Q: What does HSE06 hybrid DFT give for LiSi₂N₃ (Pbcn)?
A: The formation energy is -1.22 eV/atom.

Task: estimate the r²SCAN+rVV10 result for HoY₃Cu₄Ge₄ (holmium yttrium copper germanide) (P6₃mc).
Answer: formation energy -0.78 eV/atom

Task: estimate the r²SCAN+U+rVV10 result for CoSnNbO₆ (cobalt tin niobium oxide) (P2).
Answer: formation energy -2.10 eV/atom

Task: estimate the r²SCANh result for CuSnO3 (Ibca).
Answer: formation energy -1.38 eV/atom

Task: estimate the r²SCAN+rVV10 result for BaCr2Te4 (Pnma).
Answer: formation energy -0.90 eV/atom

Q: What does r2SCAN meta-GGA give for CaAgTe₂ (calcium silver telluride) (C2/m)?
A: The formation energy is -0.91 eV/atom.

As measured, Sb2O3 (cubic, Fd-3m) has a formation enthalpy of -708.8 kJ/mol, or -1.469 eV/atom (298 K).
Task: estimate the r²SCAN+rVV10 result for Sb2O3 (Pnma) (no spin).
Answer: formation energy -1.43 eV/atom

Q: What does r2SCAN meta-GGA give for InZr₂TiN₅ (indium zirconium titanium nitride) (Cm)?
A: The formation energy is -1.31 eV/atom.

Q: What does r²SCAN+U give for Mo₆In₅Fe₄NaO₃₂ (P1)?
A: The formation energy is -1.84 eV/atom.

Q: What does DFT (PBEsol) give for Hf₃V₈Mn intermetallic (P4̄m2)?
A: The formation energy is 0.08 eV/atom.

Q: What does r²SCAN+rVV10 give for Fe2SBr2 (Pc)?
A: The formation energy is -0.51 eV/atom.

Task: estimate the r2SCAN meta-GGA result for PbHgO₃ (lead mercury oxide) (R3̄c).
Answer: formation energy -0.71 eV/atom

Q: What does r²SCAN+U+rVV10 give for Fe14O19(OH)4 (C2)?
A: The formation energy is -1.58 eV/atom.

Task: estimate the r2SCAN meta-GGA result for Sr2AlGeRu2O10 (P2/c).
Answer: formation energy -2.19 eV/atom

Task: estimate the HSEsol result for Fr₂KInCl₆ (francium potassium indium chloride) (Fm3̄m).
Answer: formation energy -1.82 eV/atom

Task: estimate the r²SCAN+rVV10 result for LaAgMgSe₃ (lanthanum silver magnesium selenide) (C2/m).
Answer: formation energy -1.45 eV/atom

Q: What does r²SCAN+rVV10 give for Ag₅S₃ (silver sulfide) (P2₁/m)?
A: The formation energy is -0.06 eV/atom.

Task: estimate the r²SCAN+U result for La₂NiO₅ (lanthanum nickel oxide) (Cccm).
Answer: formation energy -2.61 eV/atom

Task: estimate the r²SCAN+rVV10 result for Ti₂MoAs₅ (titanium molybdenum arsenide) (C2/m).
Answer: formation energy -0.56 eV/atom

Task: estimate the rev-vdW-DF2 result for Ta₂MoS₈ (tantalum molybdenum sulfide) (Pban).
Answer: formation energy -0.70 eV/atom

Q: What does r²SCAN+rVV10 give for GeV₂Se₅ (P1̄)?
A: The formation energy is -0.71 eV/atom.

Q: What does r²SCAN+U give for Sr₂LaFe₃O₉ (strontium lanthanum iron oxide) (P3̄c1)?
A: The formation energy is -2.45 eV/atom.

Task: estimate the r²SCAN+U+rVV10 result for Bi₂NiHfO₆ (bismuth nickel hafnium oxide) (R3).
Answer: formation energy -2.04 eV/atom

Q: What does r2SCAN meta-GGA give for SnZrSiO₆ (P2/c)?
A: The formation energy is -2.86 eV/atom.